r2SCAN + T-matrix and Boltzmann transport run on 3C-SiC (F-43m), Rh on C's site, charge +1, no free-carrier scattering, 1e20 defects/cm³ (remark: this method missed its lab check on dopants that give free carriers; the defect's scattering is probably a little low) finished: average inverse relaxation time for phonon-defect scattering at 2 THz (force-constant change ΔK only) = 0.14 ns⁻¹, average inverse relaxation time for phonon-defect scattering at 3 THz (force-constant change ΔK only) = 0.80 ns⁻¹, average inverse relaxation time for phonon-defect scattering at 4 THz (force-constant change ΔK only) = 4.3 ns⁻¹, average inverse relaxation time for phonon-defect scattering at 6 THz (force-constant change ΔK only) = 130 ns⁻¹, average inverse relaxation time for phonon-defect scattering at 8 THz (force-constant change ΔK only) = 97 ns⁻¹, average inverse relaxation time for phonon-defect scattering at 12 THz (force-constant change ΔK only) = 95 ns⁻¹
r2SCAN + SOC run on YRh2Si2 (I4/mmm) (remark: not checked against measurements) finished: ρ₀λ product along a (constant mean free path approximation) = 19.4 ×10⁻¹⁶ Ω m², resistivity–mean free path product for transport along c, constant-λ approximation = 11.3 ×10⁻¹⁶ Ω m², ρλ averaged over directions at constant λ = 15.7 ×10⁻¹⁶ Ω m²
r2SCAN-D4//ωB97X-D3(BJ) run on gas-phase ion-pair formation e⁻ + Ti(OtBu) → Ti⁺ + OtBu⁻ + e⁻ (remark: not checked against measurements; a ground state's spin is unsure) finished: reaction threshold energy from thermochemistry at 0 K = 8.79 eV
RPBE//rev-vdW-DF2 run on the reaction SiCl3OCH3* → SiCl2OCH3* + Cl* on Si-terminated TaSi2(10-12) (remark: not checked against measurements) finished: reaction energy with each species adsorbed separately = -0.83 eV
transition-state theory on optB88-vdW//r2SCAN+rVV10 run on pristine W(110), reaction Mo(C6H6)2 → Mo(C6H6)* + C6H6* at a full inhibitor layer of butanethiol (bound by BuSH → C4H9* + S* + ½ H2; 2.7 per nm²), cell footprint 1.48 nm², gas pressure set to 10 Pa (remark: not checked against measurements; a by-product's leaving isn't counted; a spectator ligand has slipped on or left its metal; a structure isn't fully relaxed; from a constrained structure, not a true saddle; the inhibitors move aside, over an unknown barrier; with estimated vibrations) finished: log₁₀ of the net reaction rate per surface site (s⁻¹) at 150 °C, side reactions ignored = -13.7, log₁₀ of the net reaction rate per surface site (s⁻¹) at 250 °C, side reactions ignored = -11.4, log₁₀ of the net reaction rate per surface site (s⁻¹) at 350 °C, side reactions ignored = -9.8
r2SCAN ΔSCF on r2SCAN+rVV10 geometries run on amorphous SiO2 with 4.1 Si-CH3 per nm², Hf atom (in Cl3Hf; bonded to 3 Cl, and to O of the surface) of reacted HfCl4 (split into Cl3Hf (on O) and Cl (on Si)), coverage 0.69 per nm² (remark: its lab check passed, but had no case like this; one small patch, and a learned potential made the glass; its calibration, in a metal, may not carry over; other products may be lower; less sure for a transition metal in a compound) finished: Hf 4f7/2 core ionization energy (relative to the vacuum level of the surface with no adsorbate, calibrated using one experimental peak) = 22.76 eV
DD-RSH-CAM run on GeAsSe (Pnna), point defect N_i (remark: this charge state isn't settled) finished: d_NN(N–As) at q = +3 = 1.78 Å, d_NN(N–As) at q = +2 = 1.83 Å
rev-vdW-DF2 run on 5-layer stack of WS2 in AbA CaC BcB CaC AbA stacking, site letters run upward through the stack, cations lowercase and anions uppercase (remark: not checked against measurements) finished: calculated bandgap = 1.1 eV
binary-encounter-Bethe (BEB) theory on Hartree-Fock orbitals with an ωB97M-V threshold run on gaseous BF(OH2), name: aquafluoroboron (remark: not checked against measurements) finished: total ionisation cross section σ_ion for 100 eV electrons = 5.02 Å², total ionisation cross section σ_ion for 200 eV electrons = 4.29 Å², total ionisation cross section σ_ion for 500 eV electrons = 2.69 Å², total ionisation cross section σ_ion for 1000 eV electrons = 1.68 Å²
ωB97X-D3(BJ) run on gaseous ZrOF2⁻, doublet, anion of: difluorooxozirconium finished: R_Zr–O = 1.775 Å, distance between the central Zr atom and a coordinating F atom = 1.990 Å, F-Zr-F bond angle = 114 degrees, angle subtended at Zr by F and O = 112 degrees
r²SCAN run on amorphous oxide with a metal composition of In:Ga:Zn = 2:1:3, In atom (bonded to 6 O; 3.30 Å from the defect) at an O vacancy holding one H (charge -1; as H on metal; the missing O was bonded to 2 In and 1 Zn; nearest metals Zn at 1.8 Å, In at 2.1 Å, In at 2.3 Å, In at 3.3 Å and In at 3.4 Å) (remark: such values missed their lab check, which had only other elements; a learned potential made the glass; metals trap two of the electrons, and in HSE06 such forms are almost never as stable as charge +1; includes a lasting rearrangement of the glass) finished: quadrupole coupling constant C_Q of ¹¹⁵In = -228 MHz, electric-field-gradient (EFG) asymmetry η = 0.81
r2SCAN ΔSCF run on a-InZnO (In:Zn = 1:1), Zn atom (with a share of the trapped electrons; neighbours O at 1.93, 1.94 and 2.04 Å; nearest metal In at 2.82 Å; 1.92 Å from the defect) at an O vacancy (charge 0; the missing O was bonded to 3 In and 1 Zn; nearest metals Zn at 1.9 Å, In at 2.1 Å, In at 2.2 Å, In at 2.7 Å and Zn at 3.3 Å) (remark: not checked against measurements; a learned potential made the glass; the structure isn't a minimum in HSE06; it may ionize in a larger cell) finished: core-electron binding energy shift ΔCEBE of Zn 2p from the Zn mean in the defect-free film = -0.12 eV